DFT results

the SnCdAg₂Te₃S (010) surface [#8] (top layer Ag, then 2 Te, from the bulk band edges) was studied in hybrid DFT (HSE06), where its EA equals 5.01 eV.
the ordered MgSe₀.₇₅S₀.₂₅ (110) surface [#31] (top layer MgSe, then MgSe and MgSe, from the bulk band edges) was studied in hybrid DFT (HSE06), where its EA equals 3.05 eV.
The (001) surface of Ba2HgS3 [Pnma] (ending in Hg over S, from the bulk band edges) was studied in hybrid DFT (HSE06), where its EA equals 3.69 eV.
Within hybrid DFT (HSE06), the U₂Rb₂O₇ (100) surface [#14] (top layer Rb, then O, from the bulk band edges) is found to have an EA of 0.40 eV.